Simulation summary

molybdenum ditelluride (MoTe2), isolated sheet, bilayer, one layer rotated by 180°, Te directly above Te by HSE06@PBE (remark: doubtful: the step to a band edge, which was taken from another method's bands, may not hold here) => calculated band gap 1.47 eV
WSSe, isolated sheet, parallel-stacked bilayer, S on top of Se by PBE+D3(BJ) (remark: doubtful) => ionization energy 4.36 eV
magnesium mercury selenide (MgHg2Se3) in C2 by PBEsol (remark: doubtful) => hole mass (harmonic mean over directions) 0.527 m_e
Zn2SeTe in Pmn2_1 by PBE0 => calculated band gap 2.58 eV; vs experimental value: ZnSe0.5Te0.5 (alloy, F-43m): band gap 2.12 eV
InSbSe2Te, isolated sheet, bilayer, one layer rotated by 180°, Te directly above Se by PBE+D3(BJ) => binding energy of the two layers 0.256 J/m²
GeSi2C3 in P6_3mc by PBEsol => formation energy -0.03 eV per atom
cadmium manganese nickel oxide (Cd2MnNiO4) in P3m1, 1/1 superlattice by LDA (remark: not the ground state) => density 6.335 g/cm³, mean distance to the nearest neighbour 1.980 Å, lattice constant a 3.323 Å, lattice constant c 11.03 Å, mean distance from Ni to its 4 nearest neighbours 1.941 Å, mean distance from Mn to its 4 nearest neighbours 1.964 Å
niobium disulfide (NbS2), isolated sheet, parallel-stacked bilayer, S on top of S by r2SCAN => work function 6.23 eV
BiSbSe2Te, isolated sheet, bilayer, one layer rotated by 180°, Se directly above Te by LDA => electron affinity 5.03 eV
Ti2TaNbMo4 intermetallic in P2/m, 1/1 superlattice by PBE => density of states within about 0.4 eV of the Fermi level 1.046 states/eV per atom
Cd4TeSSe2 in P3m1, 1 + 1 superlattice by PET-OMat-S (machine-learned potential) => formation energy -0.57 eV per atom
Zn4Se2TeS in Pm, 2/2 superlattice by PBEsol => density 5.269 g/cm³, mean distance to the nearest neighbour 2.410 Å, lattice constant a 6.926 Å, lattice constant b 4.008 Å, lattice constant c 13.15 Å, β of the conventional cell 90.03 °
InGaSeTe, sheet, two layers, parallel, Se over Ga by PBE+D3(BJ) (remark: doubtful) => ionization energy 4.82 eV
Bi2SeTe2, isolated sheet by r2SCAN (remark: doubtful) => ionization energy 6.09 eV
Cu4CoNiSn2 in C2/m, 2 + 2 superlattice by PBEsol (remark: doubtful) => largest spin moment on one atom 0.336 μB
Hg2TeSe in P3m1, 3/3 superlattice by WC => volume 32.1 Å³ per atom
Cd2AsBr, isolated sheet, bilayer, one layer rotated by 180°, Cd directly above Br by LDA (remark: doubtful) => work function 4.80 eV
HfNbSi2C4 in P3m1, 2/2 superlattice by PBEsol => calculated band gap 0.00 eV
PdCo2Pt intermetallic in C2/m by PBE => magnetic moment 1.08 μB per atom
MoSSe, isolated sheet, parallel-stacked bilayer, S on top of Se by PBE+D3(BJ) => lattice constant a 3.214 Å, mean distance to the nearest neighbour 2.446 Å, height between the outermost atoms 10.07 Å, spacing of the two layers' centres 6.824 Å
strontium calcium nitride (SrCaN) in P2/m, 1/1 superlattice by PET-OMat-S (machine-learned potential) => formation energy -0.68 eV per atom
Ta2CN in P-62m, 1/1 superlattice by r2SCAN => volume 11.8 Å³ per atom
niobium diselenide (NbSe2), isolated sheet, bilayer, one layer rotated by 180°, Se directly above Nb by PBE+D3(BJ) => lattice constant a 3.422 Å, mean distance to the nearest neighbour 2.594 Å, height between the outermost atoms 9.706 Å, spacing of the two layers' centres 6.334 Å
TaWCN in P3m1, 1/1 superlattice by PET-OMat-S (machine-learned potential) => formation energy -0.04 eV per atom
manganese cobalt arsenide (MnCoAs4) in P2/m by LDA => density of states within about 0.4 eV of the Fermi level 0.494 states/eV per atom, spin polarisation near the Fermi level -31.05 %, largest spin moment on one atom 0.539 μB
Mn3Fe3SnGe in P3m1, 2 + 2 superlattice by MACE-MPA-0 (machine-learned potential) => bulk modulus 90 GPa
PdBrCl in P3m1, 3/3 superlattice by vdW-DF-cx => volume 21.7 Å³ per atom
Zn3SSeTe in Cm by vdW-DF-cx => volume 23.9 Å³ per atom
6R-TaS2 in R3m by LDA => density of states within about 0.4 eV of the Fermi level 0.508 states/eV per atom
AlGaAsSb in Pm, 3 + 3 superlattice by PET-OMat-S (machine-learned potential) => volume 26.9 Å³ per atom
CuGaSeS in P-4, 2 + 2 superlattice by BLYP (remark: doubtful: it includes the strain energy of another functional's geometry) => formation energy -0.54 eV per atom
Nb2AsP in Imm2 by PBE => density of states within about 0.4 eV of the Fermi level 0.296 states/eV per atom